[CCSD(T)//ωB97X-D3(BJ)] gas-phase ion-pair formation e⁻ + nPrNH2 → C2H5⁻ + CH2NH2⁺ + e⁻, parent molecule: propylamine (remark: not checked against measurements): thermochemical reaction threshold ΔE(0 K) = 9.90 eV
[RPBE//rev-vdW-DF2] CHC(CH)CH* → CHCCH* + CH* on hex. MoSi2(10-11) (Si-term.) (remark: not checked against measurements): energy change of the surface reaction, each species adsorbed on its own = -0.13 eV
[optB88-vdW//r²SCAN+rVV10] bare tungsten(110), reaction HfI4 → HfI3* + I* at a full inhibitor layer of butanethiol (bound by BuSH → C4H9* + S* + ½ H2; 2.7 per nm²), less one molecule per cell,, lateral cell area: 1.48 nm² (remark: not checked against measurements; the inhibitors move aside, over an unknown barrier): adsorbed-product state energy with respect to the isolated reactants = -3.33 eV
[PBE0-D3(BJ)//ωB97X-D3(BJ)] gas-phase dissociative electron attachment e⁻ + AlCl(OtBu) → Al(OtBu) + Cl⁻ (remark: not checked against measurements): thermochemical reaction threshold ΔE(0 K) = -0.43 eV
[rev-vdW-DF2] solid Hf(C5H4SiMe3)(C7H7) (C5H4SiMe3 has SMILES C[Si](C)(C)c1cc[cH-]c1, C7H7 has SMILES C1=CC=C[CH-]C=C1), molecular solid, P21/c, 4 f.u. per primitive cell, assumed isostructural with the zirconium analogue: volumetric mass density = 1.924 g/cc, unique-axis length = 10.980 angstrom, lowest optical phonon frequency ω_opt(Γ) = 19 cm^-1
[r2SCAN] β-N4Si3, pair made of phosphorus replacing silicon and hydrogen at an interstitial site, q = -2: Q_N (Bader, single atom at r = 1.6 Å from the defect centre) = -2.17 e, Q_N (Bader, single atom at r = 1.7 Å from the defect centre) = -2.20 e, Q_N (Bader, single atom at r = 2.0 Å from the defect centre) = -2.21 e, Q_N (Bader, single atom at r = 2.1 Å from the defect centre) = -2.05 e, mean Bader charge on 2 Si atoms at 2.8 Å from the defect centre = 3.05 e, Q_Si (Bader, single atom at r = 2.9 Å from the defect centre) = 3.08 e
[PBE0-D3(BJ)//ωB97X-D3(BJ)] gas-phase dissociative ionization e⁻ + AlBr3(py) → AlBr2(py)⁺ + Br + 2 e⁻, py: pyridine (remark: not checked against measurements): thermochemical reaction threshold ΔE(0 K) = 10.02 eV
[RPBE//rev-vdW-DF2] the reaction Cu(dmap)2* → Cu(CH3N(CH3)CH2C(CH3)O)(dmap)* + H* on Al-terminated θ-CuAl2(001) precovered with 3.8 CH3 per nm², 1.83 nm² cell, dmap: 1-dimethylamino-2-propoxide (remark: the barrier may be too high, as the path starts above the reactants' lowest state; the surface itself rearranges; the layer rearranges into a higher form than its reference, and a lower one may exist; the search may have missed a lower arrangement of the layer; it binds differently on the clean surface): ΔE_a,app (covered − clean), with gas-phase reference states = 1.43 eV
[r²SCAN+rVV10] hydroxylated monoclinic ZrO2(-111) facet bearing 4.5 bridging OH groups per square nanometer, bis(ethylcyclopentadienyl)ruthenium adsorbed on a full inhibitor layer of acetic acid (bound by AcOH + OH* → C2H3O2* + H2O; 4.5 per nm²), less one molecule per cell,, lateral cell area: 1.33 nm² (remark: not checked against measurements): E_ads of the molecule (negative = bound) = -1.14 eV
[harmonic transition-state theory on rev-vdW-DF2] SiHN(CH3)2 dissociation into N(CH3)2 and SiH on the Si-terminated (011) surface of IrSi (lattice axes b < a < c) (remark: this method missed its lab check on barriers): log10 k_f(200 °C) in s⁻¹ = 6.3, log10 k_f(300 °C) in s⁻¹ = 7.6, log10 k_f(400 °C) in s⁻¹ = 8.6, common logarithm of the rate constant of the back reaction in s⁻¹ per site, at 300 °C and unit coverages = 11.4
[r²SCAN on r²SCAN+rVV10 geometries] clean (111) surface of iridium, N atom (bonded to H and 2 C, and to Ir of the surface) of intact adsorbed HNMe2, θ = 0.98 nm⁻²: N Bader charge (ground state) = -1.10 e, Q_Bader of N (final state, incl. core-hole charge) = -1.18 e, increase in the adsorbate's Bader electron population with the core hole (an overestimate of the charge transfer) = 0.46
[r2SCAN] wurtzite Al0.67Sc0.33N with 12.5% In on the cation sublattice, zero external stress, random alloy modelled by one Al26Sc16In6N48 SQS (remark: the same calculation in r2SCAN+rVV10 missed its lab check): electronic dielectric constant in the basal plane = 5.21, optical dielectric constant along the c-axis = 5.47
[LAK on r²SCAN geometries] In-Ga-Zn oxide (amorphous, 1:3:6 metal atomic ratio), O atom (bonded to 1 In, 1 Ga and 1 Zn; 2.82 Å from the defect) at an O vacancy holding one H (charge -1; as H on metal; the missing O was bonded to 1 In, 1 Ga and 1 Zn; nearest metals Ga at 2.1 Å, Zn at 2.3 Å, Zn at 3.1 Å, In at 3.4 Å and Zn at 3.5 Å) (remark: such values missed their lab check; a learned potential made the glass; it may ionize in a larger cell; metals trap two of the electrons, and in HSE06 such forms are almost never as stable as charge +1): C_Q (e²qQ/h) of ¹⁷O = 3.97 MHz
[PBEsol] Al5Mo in R-3c, interstitial Mo (remark: the same calculation in r2SCAN missed its lab check on diffusion in compounds; its lowest form is Mo on Al's site plus Al interstitial; a lower path may exist): activation energy for migration within the ab plane = 0.76 eV, E_a for diffusion in the a–b plane, formation energy included, stoichiometric material at 300 °C = 6.93 eV, activation energy for basal migration, measured from the lowest-lying metastable configuration on the path = 0.54 eV, energy of the saddle point for in-plane (basal) diffusion above the unreconstructed defect configuration = 0.12 eV, migration barrier along c = 0.95 eV, E_a of diffusion along [001], formation energy included, stoichiometric material at 300 °C = 7.13 eV
[PBE0-D3(BJ)//ωB97X-D3(BJ)] the gas-phase dissociation AlHMe → AlH + CH3 (remark: not checked against measurements): bond dissociation energy at 0 K = 2.07 eV
[PBEsol on HSE06 geometries] α-Al2O3, tungsten at an interstitial site, charge +1, spin 1/2, about Ci symmetry, nucleus: Al with 6 O at 1.83 to 1.98 Å, 3.68 Å from the atom with the most spin, mean of 2 alike (remark: the sign means little, as η is near 1): aluminum-27 nuclear quadrupole coupling eQV_zz/h = -2.83 MHz